First-principles data

formula  system  theory  remark  result
FeSi-type RuSi  Se substitutional on Si (Se<sub>Si</sub>)  HSE06  an unsure finite-size correction; spin-orbit coupling matters here, and is left out; a less sure level; this method missed its lab check  transition level above valence band (+2/+1) 0.39 eV; transition level below conduction band (+2/+1) 0.36 eV
gas-phase dissociative electron attachment e⁻ + TiMeCl → TiCl⁻ + CH3  -  PBE0-D3(BJ)//ωB97X-D3(BJ)  not checked against measurements  thermochemical threshold energy at 0 K 1.67 eV
polar dissociation of an isolated YOCl molecule to YCl⁺ and O⁻ by electron impact  -  PBE0-D3(BJ)//ωB97X-D3(BJ)  not checked against measurements  thermochemical threshold energy at 0 K 11.66 eV
gas-phase dissociative ionization e⁻ + RhCp(NMe3) → Rh(NMe3) + Cp⁺ + 2 e⁻  -  B2GP-PLYP-D3(BJ)//ωB97X-D3(BJ)  not checked against measurements  thermochemical threshold energy at 0 K 11.67 eV